Computed values

Compound & Space group & Method & Largest spin moment on one atom [μB] \\
\hline
GaInCu2Co2 & P-6m2 & DFT (PBE) & 1.220 \\
Rb3VF7 & P4/mbm & PBE+U & 0.980 \\